CsCuF3 in P4/mbm, (100) surface, 6.4 Å film / DFT (PBEsol) / net magnetic moment 0.04 μB/atom
EuVO$_4$ in I4$_1$/a, no. 88 / MS1 / net magnetic moment 1.00 μB/atom
CoCu$_2$Al$_2$ in I4/mmm, no. 139 / DFT (PBEsol) / net magnetic moment 0.29 μB/atom
CoFCl in P2$_1$/m, no. 11, nanosheet, 1-layer / HSE06 hybrid DFT / net magnetic moment 1.00 μB/atom